First-principles data

Q: What does OFR2 give for Co-site Ge in cubic Laves phase Co2Ti (1 in 16)?
A: The density of states within about 0.4 eV of the Fermi energy is 1.361 states/eV per atom.

Task: estimate the revTPSS result for Al2PbGaPt12 in I4/mmm.
Answer: density of states within about 0.4 eV of the Fermi energy 0.529 states/eV per atom and ΔH_mix relative to Pt6PbAl (P4/mmm) and Pt6GaAl (P4/mmm) 11.33 meV atom⁻¹

Task: estimate the r2SCAN result for a neutral In monovacancy (site 5 of 7) in GaIn7P7Sb in Cm (32-atom cell, from the pure elements).
Answer: formation energy 4.05 eV

Task: estimate the HSE06 result for V substituting for Zr in a sheet of Hf2ZrS4Se2 (1 in 4).
Answer: total spin magnetic moment of the cell 1 μ_B and largest single-site spin moment (m_max) 1.088 μ_B

Task: estimate the SCAN+rVV10 result for a neutral Ca monovacancy in Pb3Ca in Pm-3m (32-atom cell) (remark: doubtful).
Answer: density of states within about 0.4 eV of the Fermi energy 0.521 states/eV per atom

Task: estimate the r2SCAN result for Ru5Ta in P-62m.
Answer: density of states within about 0.2 eV of the Fermi energy 1.023 states/eV per atom

Task: estimate the HSE06 result for Nb-site Ta in a sheet of NbAsSe5 (1 in 4).
Answer: density of states within about 0.4 eV of the Fermi energy 0.287 states/eV per atom

Task: estimate the r2SCAN result for a 2D form of SnTi2NbS8 in C2 (1 layer) (remark: doubtful: it includes the strain energy of another functional's geometry).
Answer: formation enthalpy -1.12 eV/atom